Simulation summary

r2SCAN run on ZrTi3Au4 (space group P4mm), Hf substituting for Zr, 1 in 4 finished: density of states within about 0.4 eV of the Fermi level = 0.539 states/eV per atom